Calculated properties

perovskite SrHfO3 with 2 substitutional In_Hf and 1 V_O in 8 formula units, lowest-energy configuration found, zero stress, space group Pm, pseudocubic axes a ≤ b ≤ c, single-domain response at 0 K and constant strain | LDA (remark: the same calculation in r2SCAN+rVV10 missed its lab check) | mean static permittivity: 23.5 | static permittivity along a: 25.8 | static permittivity along b: 22.3 | static permittivity along c: 22.5
Zr-site-substituted SrZrO3 in the perovskite structure (1 Ce per 8 f.u.), monodomain P-1 crystal, stress-free lattice, a ≤ b ≤ c in the pseudocubic frame, fixed-strain values at 0 K | r2SCAN+rVV10 with PBEsol's Born charges and ε∞ (remark: this method missed its lab check) | mean static permittivity: 35.3 | static permittivity along a: 38.5 | static permittivity along b: 33.2 | static permittivity along c: 34.3
P21/c monoclinic ZrO2 with cation-site Y (6.25%) and anion-site H (3.12%), stress-free, Zr30Y2O62H2 SQS supercell, one configuration | LDA | mean static permittivity (at fixed strain): 18.8 | lowest principal static permittivity (at fixed strain): 15.7 | middle principal static permittivity (at fixed strain): 19.7 | highest principal static permittivity (at fixed strain): 21.1
La-doped polar orthorhombic HfO2 (Pca2₁) with La on 12.5% of cation sites, compensating vacancies on 3.12% of O sites, and the dopants filling adjacent cation planes normal to b in turn, unstrained Hf28La4O62 supercell | r2SCAN+rVV10 | mean static permittivity (at fixed strain): 23.1 | static permittivity along the long axis a (at fixed strain): 20.8 | static permittivity along b (at fixed strain): 22.9 | static permittivity along the polar axis c (at fixed strain): 25.5
polar orthorhombic (Pca21) ZrO2 with V on 6.25% of the cation sites and N on 3.12% of the anion sites, stress-free, one quasi-random Zr30V2O62N2 cell | HSE06 | mean static permittivity (at fixed strain): 26.4 | static permittivity along the long axis a (at fixed strain): 21.5 | static permittivity along b (at fixed strain): 28.2 | static permittivity along the polar axis c (at fixed strain): 29.6
rock-salt MgO with 8 Be for Mg in 16 formula units, one quasi-random cell, stress-free, space group P1, pseudocubic axes a ≤ b ≤ c, single domain at 0 K and fixed strain | LDA (remark: the same calculation in r2SCAN+rVV10 missed its lab check; the rock-salt cell is probably only metastable; the rock-salt cell is far from its ideal form; r2SCAN+rVV10 misses the rise in permittivity seen in real (Be,Mg)O films) | mean static permittivity: 9.08 | static permittivity along a: 9.47 | static permittivity along b: 8.60 | static permittivity along c: 9.17
NaTaO3 perovskite, (001) epi film, biaxial strain +2%, SG P1, pc axes a ≤ b, single domain, 0 K, const. strain | r2SCAN+rVV10 with PBEsol's Born charges and ε∞ (remark: this method missed its lab check; the cell is polar, so this may be a frozen ferroelectric's response; its force constants are noisier than usual; the soft mode is very sensitive to the pseudopotentials) | mean static permittivity: 316 | static permittivity normal to the film: 70.3 | static permittivity along a: 129 | static permittivity along b: 750 | static permittivity along c: 70.4
tetragonal (P42/nmc) ZrO2 with Mg on 3.12% of the cation sites, compensating vacancies on 1.56% of the O sites and uncompensated vacancies on 1.56% of the O sites, stress-free, one quasi-random Zr31MgO62 cell | r²SCAN (remark: the same calculation in r2SCAN+rVV10 missed its lab check) | mean static permittivity (at fixed strain): 50.6 | lowest principal static permittivity (at fixed strain): 19.6 | middle principal static permittivity (at fixed strain): 65.6 | highest principal static permittivity (at fixed strain): 66.6
rutile TiO2 with 2 Zn for Ti and 4 Sb for Ti in 12 formula units, lowest arrangement found, stress-free, space group Cmmm, the ideal rutile cell's axes a ≤ b, single domain at 0 K and fixed strain | LDA (remark: the same calculation in r2SCAN+rVV10 missed its lab check; undoped rutile TiO2 comes out much too soft) | mean static permittivity: 27.5 | static permittivity along a: 22.8 | static permittivity along b: 22.8 | static permittivity along c: 36.8
Nd-doped anatase TiO2 with 1 Nd on the Ti sublattice and 1 H at interstitial sites per 16 f.u., most stable ordering found, relaxed to zero stress, space group Pm, a ≤ b in the parent anatase cell, single domain at 0 K, clamped lattice | LDA (remark: the same calculation in r2SCAN+rVV10 missed its lab check) | mean static permittivity: 38.2 | static permittivity along a: 42.8 | static permittivity along b: 46.9 | static permittivity along c: 24.9
rocksalt CaO with 2 Ca replaced by Mg in a supercell of 16 formula units, one quasi-random cell, stress-free, space group Fmmm, pseudocubic axes a ≤ b ≤ c, single domain at 0 K and fixed strain | LDA (remark: the same calculation in r2SCAN+rVV10 missed its lab check) | mean static permittivity: 16.8 | static permittivity along a: 16.7 | static permittivity along b: 16.8 | static permittivity along c: 16.8
superlattice of alternating (001) layers of perovskite SrTiO3 and SrHfO3, (1,3) stacking, σ = 0, Pc, pseudocubic setting, a ≤ b, single domain, 0 K, clamped (fixed-strain) response | PBEsol (remark: not checked against measurements; the cell is polar, so this may be a frozen ferroelectric's response; omits the quantum motion that keeps real SrTiO3 non-polar) | mean static permittivity: 34.9 | static permittivity normal to the layers: 39.8 | static permittivity along a: 32.5 | static permittivity along b: 32.5 | static permittivity along c: 39.8
tetragonal (P42/nmc) phase of Hf0.5Zr0.5O2 doped with Tb on 18.8% of cation sites, with 4.69% of the O sites vacant for charge compensation, stress-free, Hf13Zr13Tb6O61 SQS supercell, one configuration | r2SCAN+rVV10 (remark: this method missed its lab check; the tetragonal cell is distorted, and is tetragonal only on average; nearer to cubic than to tetragonal) | mean static permittivity (at fixed strain): 29.6 | lowest principal static permittivity (at fixed strain): 26.4 | middle principal static permittivity (at fixed strain): 28.2 | highest principal static permittivity (at fixed strain): 34.3
P21/c monoclinic Hf0.5Zr0.5O2 with cation-site Y (6.25%) and anion-site H (3.12%), stress-free, Hf15Zr15Y2O62H2 SQS supercell, one configuration | LDA | mean static permittivity (at fixed strain): 17.9 | lowest principal static permittivity (at fixed strain): 14.9 | middle principal static permittivity (at fixed strain): 18.7 | highest principal static permittivity (at fixed strain): 20.1
Zr-site-substituted SrZrO3 in the perovskite structure (1 C per 8 f.u.), stress-free, space group P1, pseudocubic axes a ≤ b ≤ c, single domain at 0 K and fixed strain | PBEsol (remark: the same calculation in r2SCAN+rVV10 missed its lab check) | mean static permittivity: 29.1 | static permittivity along a: 27.8 | static permittivity along b: 29.5 | static permittivity along c: 29.9
gallium and vanadium co-doped tetragonal-phase HfO2 (P42/nmc), at 9.38% and 9.38% of cation sites, respectively, stress-free, Hf26Ga3V3O64 SQS supercell, one configuration | r2SCAN+rVV10 (remark: this method missed its lab check; the tetragonal cell is distorted, and is tetragonal only on average) | mean static permittivity (at fixed strain): 28.2 | lowest principal static permittivity (at fixed strain): 17.7 | middle principal static permittivity (at fixed strain): 28.8 | highest principal static permittivity (at fixed strain): 38.1
polar orthorhombic (Pca21) HfO2 with La on 6.25% of the cation sites and compensating vacancies on 1.56% of the O sites, with the dopants filling adjacent cation planes in turn, normal to the polar phase's b axis, stress-free, Hf30La2O63 cell | HSE06 | mean static permittivity (at fixed strain): 22.5 | static permittivity along the long axis a (at fixed strain): 19.8 | static permittivity along b (at fixed strain): 23.7 | static permittivity along the polar axis c (at fixed strain): 24.2
perovskite LaLuO3, (110) film at +2% biaxial strain, space group Pnma, pseudocubic axes a ≤ b, single domain at 0 K and fixed strain | PBEsol (remark: not checked against measurements) | mean static permittivity: 30.9 | static permittivity normal to the film: 29.6 | static permittivity along a: 28.1 | static permittivity along b: 28.1 | static permittivity along c: 36.4